Computed values

HSE gives the point defect Ru_{Zn} in zinc monoxide (ZnO) (charge 0, spin 2, about Cs symmetry, nucleus: Ru with 4 O at 2.08 to 2.21 Å, part of the defect and with the most spin) an atomic spin population (Voronoi partitioning) of 3.268 electrons, an atomic s spin population ρ_s (PAW sphere) of 0.012 electrons, a p-projected spin magnetization within the atom's PAW sphere of 0.034 electrons, a d-orbital spin population in the atom's PAW sphere of 2.932 electrons and a f component of the site's PAW-sphere spin magnetisation of 0.001 electrons. ωB97M-V//r2SCAN+rVV10 gives the reaction Cd(TMEDA)* + 2 F* → Cd vacancy + CdF2(TMEDA)(g) (TMEDA = tetramethylethylenediamine) at a top Cd atom (originally bonded to 7 F) on CdF2(111) surface (1.50 nm^2 surface supercell) (remark: not checked against measurements) an energy required for desorption of the etch product of 4.60 eV. PBEsol on HSE06 geometries gives a Ta_{Hf}-Ga_{Hf} pair in hafnium zirconate (HfZrO4) in Pc (polar orthorhombic phase, Hf and Zr in alternate (001) planes, charge -1, spin 1/2, about C1 symmetry, nucleus: Zr with 7 O at 2.08 to 2.29 Å, 3.39 Å from the atom with the most spin) an atomic spin population (Voronoi partitioning) of 0.026 electrons. r²SCAN predicts that B on Ga's site next to In on Ga's site in wurtzite GaN in P63mc (charge +1, C1 symmetry, local vibrational mode: the 6th highest of 9, mostly of atoms other than the defect's B, in a phonon gap) (remark: its lab check passed, but had no case like this) has a Δω_harm (¹⁴N → ¹⁵N at an N site 1.51 Å from the defect B) of -7.8 cm^-1.